Calculated properties

formula & case & method & remark & result \\
\hline
amorphous InZnO_x (In/Zn = 1/1) & O atom (bonded to 4 Zn; 2.92 Å from the defect) at interstitial H (charge +1; as a hydroxyl; nearest metals Zn at 2.5 Å, In at 2.6 Å, In at 2.6 Å, Zn at 2.6 Å and Zn at 2.9 Å) & LAK on r2SCAN geometries & such values missed their lab check; a learned potential made the glass; includes a lasting rearrangement of the glass & C_Q(¹⁷O) -1.26 MHz \\
CH₂C(O)CHCCHC adsorbed on the Rh(111) surface & - & optB88-vdW//rev-vdW-DF2 & the same calculation in rev-vdW-DF2 missed its lab check & formation energy taking CH$_4$(g), H$_2$O(g) and H$_2$(g) as reference states 6.14 eV \\
isolated Ar⁰–Os⁰ atom pair & lowest electronic state found, head-on collision, by centre-of-mass energy & scalar-relativistic LDA & not checked against measurements & closest-approach distance at 300 eV 0.837 Å; closest-approach distance at 1000 eV 0.603 Å; closest-approach distance at 3000 eV 0.4272 Å \\
cleavage by H$_3$PO$_4$ in water of the Si–N bond of a corner SiH-NH unit in the silicon nitride cage cluster Si$_4$(NH)$_6$ with its remaining corners capped by H & 3 further explicit waters, etchant at 1 mol/L, direct path with no adduct & ωB97M-V/C-PCM//B3LYP-D4 & this method missed its lab check; the change with temperature is unreliable; ωB97M-V's Si-N barriers are far below those from measured etch rates & decadic logarithm of the Eyring–Polanyi rate per bond in s⁻¹ at 80 °C with etchant at 1 mol dm⁻³ 8.1; decadic logarithm of the Eyring–Polanyi rate per bond in s⁻¹ at 160 °C with etchant at 1 mol dm⁻³ 6.9 \\